Calculated properties

GaAgTe4 in P2/m, monoclinic (under 1 GPa) was studied in GGA-PBEsol, where its density of electronic states g(E) within roughly 0.2 eV on either side of the Fermi level equals 0.478 states/eV per atom.

Y4C2SbP in P-6m2, hexagonal was studied in PET-OMat-S (machine-learned potential) (remark: without LO-TO splitting), where its highest-frequency Γ mode without LO–TO splitting equals 463 1/cm.